Simulation summary

1. methyl-terminated amorphous SiO2 with residual OH (2.8 Si-CH3 and 1.4 OH per nm²), a model of SiOCH, reaction benzotriazole → C6H4N3* + H* (by N-H scission, opening one of the surface's Si-O bonds), 1.45 nm² cell: r2SCAN+rVV10 (remark: this method missed its lab check on barriers; one patch of a glass that a learned potential made; the slab may have a lower form) energy barrier with respect to the adsorbed state 1.89 eV, apparent activation energy relative to the separated reactants 0.94 eV
2. Cu self-diffusion along the coincidence interface of Cu(111) with O-terminated α-quartz SiO2(0001), matched at 4:1 surface cells, rotated by 0°, SiO2 strained by 2.8% and 2.8%: RPBE (remark: the same calculation in r2SCAN missed its lab check; an idealized interface; may depend on the cell's width) Cu self-interstitial migration energy along [-101] 0.31 eV, Cu self-interstitial migration energy along [1-21] 0.31 eV
3. a-In–Ga–Zn–O with cation ratio In:Ga:Zn = 1:3:2, In atom (bonded to 5 O and 1 H; to 5 O without the defect; 1.79 Å from the defect) at an O vacancy holding two H (charge 0; as two H on metals; the missing O was bonded to 2 In, 1 Ga and 1 Zn; nearest metals In at 1.6 Å, Ga at 1.8 Å, Zn at 2.7 Å, In at 3.3 Å and Ga at 3.8 Å): LAK on r2SCAN geometries (remark: such values missed their lab check, which had only other elements; a learned potential made the glass; the structure isn't a minimum in HSE06; includes a lasting rearrangement of the glass) ¹¹⁵In NMR quadrupolar coupling parameter C_Q 204 MHz
4. O3* on Ru(10-15): r2SCAN+rVV10//rev-vdW-DF2 (remark: the same calculation in rev-vdW-DF2 missed its lab check; some starts fell apart, so it may be short-lived) energy of adsorption (negative = exothermic) -4.37 eV, ΔE_form (ref. H2O(g) and H2(g)) 4.88 eV
5. solid Al(C5H7O3)3 (C5H7O3 has SMILES COC(=O)C=C(C)[O-]), molecular crystal, space group P-1, 2 formula units per primitive cell: rev-vdW-DF2 (remark: this method missed its lab check on differences between like compounds; probably too high, as the crystal has no thermal expansion or disorder; a very soft mode may overstate the entropy and pressure) ΔS_sub(298 K, 1 bar) 300 J/(mol K)
6. hexagonal MoP (P-6m2, hexagonal), freestanding (0001) thin film (t = 0.8 nm), 5 atomic layers, both faces Mo-terminated, with 5.5 H atoms/nm² adsorbed in an ordered layer on the top face: r2SCAN (remark: magnetic here, unlike the bulk, perhaps spuriously; functionals differ widely on its moments) highest atom-resolved magnetic moment 0.31 Bohr magnetons, minimum atomic magnetic moment m_min (negative when opposite to the largest moment) -0.02 Bohr magnetons, net magnetic moment per 11-atom cell (sum of atomic moments) 1.28 Bohr magnetons
7. gas-phase DEA reaction e⁻ + AuH → Au + H⁻: PBE0-D3(BJ)//ωB97X-D3(BJ) (remark: not checked against measurements) thermochemical threshold Eth(0 K) 2.36 eV
8. gaseous Ta(NMe2)4, name: tetrakis(dimethylamido)tantalum: binary-encounter-Bethe (BEB) theory on Hartree-Fock orbitals with an ωB97M-V threshold (remark: not checked against measurements; Hartree-Fock's electronic state may differ from DFT's) total electron-impact ionization cross section at 50 eV 34.1 Å², total electron-impact ionization cross section at 70 eV 36.3 Å², total electron-impact ionization cross section at 100 eV 35.4 Å², total electron-impact ionization cross section at 200 eV 28.2 Å², total electron-impact ionization cross section at 500 eV 16.6 Å², total electron-impact ionization cross section at 1000 eV 10.1 Å²
9. gaseous HfMe4, name: tetramethylhafnium: ωB97M-V without VV10//ωB97X-D3(BJ) (remark: not checked against measurements) static isotropic electronic polarizability α_iso 14.5 Å³
10. elementary step CH3CHCH* + * → CH3CCH* + H* on Mo(111): r2SCAN+rVV10//rev-vdW-DF2 (remark: not checked against measurements) reaction energy at infinite separation of the adsorbed species -0.77 eV
11. the reaction Rh(CH2CHCH2)(CO)2(g) → Rh(s) + 11/4 C(s) + CO2(g) + 5/4 CH4(g): rev-vdW-DF2 (remark: this method missed its lab check, putting depositions too far uphill) electronic contribution to the reaction energy -2.98 eV, free energy change of the reaction at 200 °C, 1 bar of each gas -3.39 eV, free energy change of the reaction at 300 °C, 1 bar of each gas -3.47 eV, free energy change of the reaction at 400 °C, 1 bar of each gas -3.55 eV
12. a 6-atom Ti cluster on TiN(111), with a full layer of O in the places of the next N, lowest form found, unreacted with the surface: r2SCAN+rVV10 (remark: this method missed its lab check; rests on an intact structure that is metastable against reacting with the surface; its magnetic state differs between methods; an idealized termination) E_(N−1) + E1 − EN (adsorbed clusters and isolated adatom) -0.97 eV, splitting energy into 4-atom + 2-atom adsorbed clusters -1.07 eV
13. the reaction SiH3* → SiH2* + H* on Si-terminated tetragonal WSi2(112): harmonic transition-state theory on rev-vdW-DF2 (remark: this method missed its lab check on barriers; no saddle, as the path falls straight to the products) log10(k1/s⁻¹), forward step, T = 200 °C 9.0, log10(k1/s⁻¹), forward step, T = 300 °C 9.4, log10(k1/s⁻¹), forward step, T = 400 °C 9.7, base-10 logarithm of the per-site reverse rate constant in s⁻¹ at 300 °C and unit coverages 6.6
14. Cl⁻ formation from gaseous SiCl2(PH3) by electron-induced ion-pair dissociation, leaving SiCl(PH3)⁺: ωB97M-V//ωB97X-D3(BJ) (remark: not checked against measurements) thermochemical threshold Eth(0 K) 7.11 eV
15. elementary step CH3N(CH3)CH2CN(CH2)CH3* + * → CH3N(CH2)CCH2* + N(CH3)2* on Si-terminated NiSi2(111): rev-vdW-DF2 (remark: this method missed its lab check) Ea from the adsorbed reactant 0.62 eV
16. low-density a-InGaZnO4 model with ρ = 4.75 g·cm⁻³, O atom (bonded to 1 In, 1 Ga and 1 Zn; 3.23 Å from the defect) at interstitial H (charge -1; as H on metal; nearest metals In at 1.8 Å, Ga at 3.0 Å, Ga at 3.0 Å, In at 3.0 Å and Zn at 3.1 Å): r2SCAN (remark: such values missed their lab check; a learned potential made the glass; usually not the lowest form at this charge) ¹⁷O quadrupolar coupling constant C_Q 5.34 MHz, quadrupole asymmetry parameter η 0.10
17. a-In–Ga–Zn–O with cation ratio In:Ga:Zn = 1:2:1, O atom (bonded to 2 In, 1 Ga and 1 Zn; 2.60 Å from the defect) at an O vacancy (charge 0; the missing O was bonded to 3 In and 1 Ga; nearest metals In at 1.3 Å, Ga at 2.0 Å, In at 2.4 Å, In at 2.5 Å and Zn at 3.1 Å): HSE06 on r2SCAN geometries (remark: such values missed their lab check; a learned potential made the glass) ¹⁷O quadrupolar coupling constant C_Q 1.42 MHz
18. c-In2O3, (F_O + Va_In) complex, charge -1, spin 1/2, on the In site with 6 O at a mean 2.19 Å, about C1 symmetry, nucleus: O with 4 In at 2.17 to 2.26 Å, 2.66 Å from the atom with the most spin: r2SCAN on HSE06 geometries (remark: this charge is never the stable one) ¹⁷O quadrupole coupling constant -0.92 MHz, net spin within the atom's Voronoi cell 0.085 electrons
19. dissociative electron attachment to gas-phase IrF2Cl yielding IrF2⁻ + Cl: CCSD(T)//ωB97X-D3(BJ) (remark: not checked against measurements) thermochemical threshold Eth(0 K) -0.29 eV
20. single C atom on a freestanding h-BN monolayer with one N vacancy, the relaxed defect's two sides differ, and one is called the upper: HSE06-D3(BJ) on r2SCAN+rVV10 geometries (remark: barely checked against measurements) binding energy Eb at the lowest-energy site (with respect to the isolated atom, positive for binding) 11.48 eV
21. amorphous In-Ga oxide (In:Ga = 1:2), O vacancy (charge +1; the missing O was bonded to 2 In and 1 Ga; nearest metals Ga at 1.7 Å, In at 2.0 Å, In at 2.3 Å, Ga at 3.4 Å and Ga at 3.4 Å): LAK on r2SCAN geometries (remark: not checked against measurements; a learned potential made the glass; this form is never the stable one in HSE06) standard deviation σ of the entire In, Ga and H hyperfine pattern in ESR 132.3 mT, standard deviation of the full EPR spectrum due to In, Ga and H hyperfine splittings excluding the largest-contributing nucleus 54.9 mT, participation ratio (PR) of the spin density as a fraction of a roughly 180-atom cell 0.050
22. HfO2(-111) (monoclinic, fluorinated surface, 18.3 F/nm²), reaction Hf* + F* + SiCl4(g) → HfCl* + SiFCl3(g) at a top Hf atom (originally bonded to already come out onto the surface, 6.3 Å from its site, and has 6 F), in a rebuilt form of the surface, 1.31 nm² cell: ωB97M-V//r2SCAN+rVV10 (remark: not checked against measurements; the surface has many rebuilt forms, and lower ones may exist; the surface is metastable, as it has a lower form) reaction energy of ligand uptake -0.32 eV
23. Al/F co-substituted rutile TiO2 (1 Ti-site Al and 1 O-site F per 8 f.u.), lowest arrangement found, stress-free, space group Cm: PBEsol (remark: not checked against measurements) softest optical mode frequency at Γ (24 atoms per cell, LO-TO splitting not included) 63 1/cm, highest optical phonon frequency at q = 0 (24-atom cell, no non-analytical correction) 810 1/cm
24. gaseous bis(cyclopentadienyl)dimethyltitanium (TiCp2Me2), C atom (bonded to H, 2 C and Ti; one of 10 alike), isolated molecule: RPBE ΔSCF on r2SCAN+rVV10 geometries EB(C 1s) (E_vac = 0, calibrated to one experimental line) 289.97 eV, C 1s core-level shift with respect to C bound to 4 H atoms in gaseous CH4 -0.87 eV